DFT results

Task: estimate the DFT (r2SCAN) result for Ga in dilute solid solution in N1 Nb1 (Fm-3m) (remark: it replaces Nb; with a chemical potential of -0.69 eV for the replaced atom).
Answer: solution energy E_sol (elemental solute reference) 1.42 eV

Task: estimate the r2SCAN with HSE06 band edges result for a titanium-for-tantalum substitution in Ag1 S3 Ta1 (Cmcm) (growth conditions giving the lowest defect formation energy).
Answer: E_f(q = 0, EF = E_VBM) 0.88 eV and E_f(q = -1, EF = E_VBM) 0.90 eV

Q: What does DFT (r2SCAN) give for the (100) surface of Ba1 Cu1 F1 Te1 (P4/nmm) (outermost layer Ba1 Cu1 F1 Te1, subsurface Ba1 Cu1 F1 Te1)?
A: The tensile surface stress τ averaged over in-plane directions is 0.5 N/m.

Task: estimate the hybrid DFT (HSE06) result for Al vacancy in ZnAl2Te4 (I-4) (site 2b at 0 0 0.5) (remark: further charges may be stable).
Answer: double acceptor level (-/2-) above Ev 1.15 eV, double acceptor level (-/2-) below Ec 1.29 eV, triple acceptor level (2-/3-) above Ev 1.49 eV and triple acceptor level (2-/3-) below Ec 0.95 eV

Task: estimate the r2SCAN with HSE06 band edges result for a thallium antisite on the sulfur site in S3 Ta1 Tl1 (Pnma) (4c position, (x, y, z) = (0.31, 0.25, 0.5)) (remark: further charges may be stable).
Answer: ZPL energy for hole capture by the +2 charge state 0.64 eV, reorganisation energy λ for hole capture by a centre of charge +2 0.41 eV, ⟨ħω⟩ (h⁺ capture, initial q = +2) 23 meV, HR factor S, lower limit (h⁺ capture, charge state +2) 18.1 and classical hole capture barrier (q = +2) 0.03 eV

Q: What does r2SCAN+U give for CuMnVO4 (Cmcm)?
A: The energy above the ground-state hull is 25 meV atom⁻¹ and the density ρ is 4.79 g cm⁻³.

Q: What does r2SCAN with HSE06 band edges give for a fluorine-for-oxygen substitution in C3 O9 Y2 (I213) (Wyckoff 12b, (x, y, z) = (0.48, 0, 0.25)) (remark: further charges may be stable)?
A: The ZPL energy for hole capture by the -1 charge state is 3.98 eV, the reorganisation energy λ for hole capture by a centre of charge -1 is 1.78 eV, the ⟨ħω⟩ (h⁺ capture, initial q = -1) is 95 meV, the classical hole capture barrier (q = -1) is 0.68 eV, the luminescence peak if a centre of charge -1 captures a hole radiatively is 2.20 eV and the full width at half maximum of the emission band at 300 K for hole capture at charge -1 is 0.99 eV.

Q: What does r2SCAN+rVV10 with HSE06 band edges give for a nitrogen-for-sulfur substitution in Ge1 Rb2 S3 (C2/m) (4g (0, 0.26, 0))?
A: The emission FWHM at 300 K for electron capture in charge state 0 is 0.52 eV.

Task: estimate the DFT (r2SCAN) result for a random alloy of BaTi0.095Sn0.905O3 (Pm-3m).
Answer: cell volume per atom 14 Å³/atom

Q: What does DFT (r2SCAN) give for the (103) surface of Cu1 Li2 O2 (Immm) (outermost layer Li, subsurface O)?
A: The outward displacement of the outermost Li atoms relative to the slab centre is 0.06 Å.

Task: estimate the DFT (r2SCAN) result for an antimony-for-tin substitution adjacent to interstitial hydrogen in rutile SnO2 (P42/mnm).
Answer: complex binding energy (energy released on pairing) for Sb_Sn• + H_i• → (Sb_Sn–H_i)•• -0.36 eV

Task: estimate the r2SCAN+rVV10 result for S1 Sn1 (P4/nmm).
Answer: energy cost of exfoliation per unit area (ΔE_exf) 21.5 meV Å⁻², exfoliation energy 88 meV atom⁻¹ and exfoliation energy from a more stable stacking 29.6 meV Å⁻²

Q: What does r2SCAN with HSE06 band edges give for interstitial lithium in β-BeO?
A: The ZPL energy for hole capture by the 0 charge state is 7.77 eV, the reorganisation energy λ for hole capture by a centre of charge 0 is 2.54 eV, the ⟨ħω⟩ (h⁺ capture, initial q = 0) is 93 meV, the HR factor S, lower limit (h⁺ capture, charge state 0) is 27.3, the classical hole capture barrier (q = 0) is 2.70 eV and the luminescence peak if a centre of charge 0 captures a hole radiatively is 5.24 eV.

Q: What does r2SCAN with HSE06 band edges give for interstitial H in SrBi2Nb2O9 (Cmc21) (in the growth that favours it most)?
A: The energy of defect formation with the Fermi level at the gap centre is -0.25 eV.

Task: estimate the DFT (r2SCAN) result for a calcium-for-hafnium substitution adjacent to a calcium-for-hafnium substitution in baddeleyite-type HfO2 (remark: the host may rearrange around Ca_Hf–Ca_Hf(-2)).
Answer: metastable triple acceptor level (2-/3-) above Ev 1.49 eV

Q: What does DFT (r2SCAN) give for Mn in dilute solid solution in Pd1 Sn3 Sr1 (I4mm) (remark: it replaces Pd)?
A: The dissolution enthalpy under solute-saturated conditions is 0.50 eV, the solute relaxation volume is 5.5 Å³ per solute atom and the μ_solute is 3.8 μ_B.

Task: estimate the hybrid DFT (HSE06) result for the selenium vacancy in B2 Ba1 Se4 (Cccm) (Wyck. 8k, x/a = 0.25, y/b = 0.25, z/c = 0.14) (remark: further charges may be stable).
Answer: transition level (2+/0) above Ev 1.13 eV and transition level (2+/0) below Ec 1.41 eV

Q: What does DFT (r2SCAN) give for the (100) surface of Ca4 Fe9 O17 (C2) (outermost layer half a layer of O, subsurface Ca)?
A: The vacuum work function is 3.3 eV.

Q: What does r2SCAN+rVV10 give for the (105) surface of Ag3 Ga2 In1 Se6 (I-4) (outermost layer Se, subsurface Ga and Se, from the bulk band edges)?
A: The E_vac − E_CBM is 5.0 eV.

Task: estimate the DFT (r2SCAN) result for the (001) surface of La2 O4 Zn1 (C2/m) (outermost layer O, subsurface La, from the bulk band edges).
Answer: E_vac − E_CBM 2.2 eV

Task: estimate the r2SCAN+rVV10 with HSE06 band edges result for an oxygen-for-arsenic substitution in Al2 As4 Sr3 (C2/c) (8f (0.16, 0.08, 0.57), growth conditions giving the lowest defect formation energy) (remark: further charges may be stable).
Answer: energy of defect formation with the Fermi level at the gap centre 1.66 eV

Q: What does DFT (r2SCAN) give for an aluminum-for-zinc substitution adjacent to the tellurium vacancy in Te1 Zn1 (remark: the host may rearrange around Al_Zn–v_Te(0); Al_Zn–v_Te can rearrange into a lower defect)?
A: The metastable donor level (+/0) above Ev is 1.21 eV.

Task: estimate the PBE0 result for the zinc vacancy adjacent to the zinc vacancy in Ga1 In1 O4 Zn1 (P2/m) (atomically ordered alloy) (remark: v_Zn–v_Zn(0) can rearrange into a lower defect; v_Zn–v_Zn can rearrange into a lower defect).
Answer: acceptor level (0/-) above Ev 1.95 eV

Q: What does hybrid DFT (HSE06) give for an oxygen-for-nitrogen substitution adjacent to an yttrium-for-aluminum substitution in Al1 N1?
A: The metastable donor level (+/0) above Ev is 5.01 eV, the metastable donor level (+/0) below Ec is 0.59 eV, the metastable acceptor level (0/-) above Ev is 5.01 eV and the metastable acceptor level (0/-) below Ec is 0.59 eV.

Task: estimate the r2SCAN with HSE06 band edges result for a zinc antisite on the gallium site in Ga2 Se4 Zn1 (P-42m) (growth conditions giving the lowest defect formation energy) (remark: further charges may be stable).
Answer: energy of defect formation with the Fermi level at the gap centre 0.31 eV

Task: estimate the r2SCAN+rVV10 with HSE06 band edges result for Ca vacancy in CaAl2Te4 (P4/nbm) (in the growth that favours it most).
Answer: E_f(q = +2, EF = E_VBM) 1.72 eV, E_f(q = +1, EF = E_VBM) 1.71 eV, E_f(q = 0, EF = E_VBM) 1.80 eV, E_f(q = -1, EF = E_VBM) 2.35 eV and E_f(q = -2, EF = E_VBM) 2.60 eV

Q: What does DFT (r2SCAN) give for the (100) surface of Nb2 O6 Sc1 (P21/c) (outermost layer O, subsurface Nb)?
A: The surface energy γ is 1.1 J/m^2.

Q: What does hybrid DFT (HSE06) give for a random substitutional alloy of HgTeS (88.6% S) (F-43m)?
A: The bandgap calculated with spin–orbit coupling (SOC) is 0.21 eV, the calculated bandgap bowing coefficient b is 0.60 eV and the band gap bowing with SOC is 0.14 eV.

Q: What does r2SCAN+rVV10 with HSE06 band edges give for a chlorine-for-oxygen substitution in Cs2 O2 (Immm)?
A: The acceptor level (0/-) above Ev is 1.30 eV and the acceptor level (0/-) below Ec is 1.93 eV.

Q: What does DFT (r2SCAN) give for the (111) surface of HP2-SiS2 (outermost layer S, subsurface Si and 4 S)?
A: The outward displacement of the outermost S atoms relative to the slab centre is 0.23 Å.

Q: What does r2SCAN with HSE06 band edges give for a nitrogen-for-oxygen substitution in Cu2 Mo1 O4 (Fddd)?
A: The acceptor level (0/-) above Ev is 0.90 eV and the acceptor level (0/-) below Ec is 1.64 eV.

Task: estimate the r2SCAN+rVV10 result for a neutral Ba vacancy in BaAl2As2 (P21/c) (Ba-rich).
Answer: formation energy E_f 4.6 eV